We ran r2SCAN+rVV10 on monoclinic C2H3K2O5P [P21/c, monoclinic] and found that its rms displacement along one axis at 0 K (K) is 0.062 Å, its rms displacement along one axis at 0 K (H) is 0.128 Å, its rms displacement along one axis at 0 K (C) is 0.060 Å, its rms displacement along one axis at 0 K (P) is 0.049 Å and its rms displacement along one axis at 0 K (O) is 0.070 Å.
We ran r2SCAN+rVV10 on SrThBr6 [Pmma] and found that its rms displacement along one axis at 0 K (Sr) is 0.047 Å, its rms displacement along one axis at 0 K (Th) is 0.035 Å and its rms displacement along one axis at 0 K (Br) is 0.048 Å.
When tetragonal ZnCdMg6O8 [P4/mmm, tetragonal] is calculated with r²SCAN, the rms displacement along one axis at 0 K (Mg) is 0.050 Å, the rms displacement along one axis at 0 K (Cd) is 0.032 Å, the rms displacement along one axis at 0 K (Zn) is 0.040 Å and the rms displacement along one axis at 0 K (O) is 0.054 Å.
We ran r2SCAN+rVV10 on monoclinic RhBr3 (rhodium(III) bromide) [C2/m, monoclinic] and found that its rms displacement along one axis at 0 K (Rh) is 0.036 Å and its rms displacement along one axis at 0 K (Br) is 0.046 Å.
We ran r2SCAN+U on tetragonal InFeTeO6 [P42nm, tetragonal] and found that its rms displacement along one axis at 0 K (Fe) is 0.039 Å, its rms displacement along one axis at 0 K (In) is 0.032 Å, its rms displacement along one axis at 0 K (Te) is 0.027 Å and its rms displacement along one axis at 0 K (O) is 0.054 Å.
We ran r2SCAN+U on rhombohedral NiZnLa2O6 [R-3, rhombohedral] and found that its rms displacement along one axis at 0 K (La) is 0.034 Å, its rms displacement along one axis at 0 K (Zn) is 0.038 Å, its rms displacement along one axis at 0 K (Ni) is 0.032 Å and its rms displacement along one axis at 0 K (O) is 0.059 Å.
When orthorhombic Cd3MgO4 [Pmmm, orthorhombic] is calculated with r²SCAN, the rms displacement along one axis at 0 K (Mg) is 0.058 Å, the rms displacement along one axis at 0 K (Cd) is 0.036 Å and the rms displacement along one axis at 0 K (O) is 0.061 Å.
We ran r²SCAN on monoclinic Li4O3H3Cl [P21/m, monoclinic] and found that its rms displacement along one axis at 0 K (Li) is 0.087 Å, its rms displacement along one axis at 0 K (O) is 0.069 Å, its rms displacement along one axis at 0 K (H) is 0.151 Å and its rms displacement along one axis at 0 K (Cl) is 0.065 Å.
We ran r²SCAN on ZnSnTeO6 [P321] and found that its rms displacement along one axis at 0 K (Zn) is 0.044 Å, its rms displacement along one axis at 0 K (Sn) is 0.030 Å, its rms displacement along one axis at 0 K (Te) is 0.028 Å and its rms displacement along one axis at 0 K (O) is 0.053 Å.
We ran r2SCAN+U on orthorhombic Sn2CoO5 [Cmcm, orthorhombic] and found that its rms displacement along one axis at 0 K (Co) is 0.041 Å, its rms displacement along one axis at 0 K (Sn) is 0.030 Å and its rms displacement along one axis at 0 K (O) is 0.057 Å.
We ran r²SCAN on LaCu3S3 [P-31m] and found that its rms displacement along one axis at 0 K (La) is 0.035 Å, its rms displacement along one axis at 0 K (Cu) is 0.054 Å and its rms displacement along one axis at 0 K (S) is 0.050 Å.
We ran r²SCAN on Cu2ZnSiS4 [Pmn21] and found that its rms displacement along one axis at 0 K (Cu) is 0.051 Å, its rms displacement along one axis at 0 K (Zn) is 0.048 Å, its rms displacement along one axis at 0 K (Si) is 0.047 Å and its rms displacement along one axis at 0 K (S) is 0.049 Å.
When orthorhombic CdNdCsTe3 [Cmcm, orthorhombic] is calculated with r2SCAN+rVV10, the rms displacement along one axis at 0 K (Cs) is 0.052 Å, the rms displacement along one axis at 0 K (Nd) is 0.040 Å, the rms displacement along one axis at 0 K (Cd) is 0.046 Å and the rms displacement along one axis at 0 K (Te) is 0.042 Å.
When In2Se5 [I4/m] is calculated with r2SCAN+rVV10, the rms displacement along one axis at 0 K (In) is 0.044 Å and the rms displacement along one axis at 0 K (Se) is 0.046 Å.
We ran r²SCAN on monoclinic Rb2Se2O7 [C2/c, monoclinic] and found that its rms displacement along one axis at 0 K (Rb) is 0.055 Å, its rms displacement along one axis at 0 K (Se) is 0.045 Å and its rms displacement along one axis at 0 K (O) is 0.076 Å.
We ran r²SCAN on trigonal ZnCuSr2O2Se2 [P3m1, trigonal] and found that its rms displacement along one axis at 0 K (Sr) is 0.043 Å, its rms displacement along one axis at 0 K (Cu) is 0.050 Å, its rms displacement along one axis at 0 K (Zn) is 0.047 Å, its rms displacement along one axis at 0 K (O) is 0.060 Å and its rms displacement along one axis at 0 K (Se) is 0.044 Å.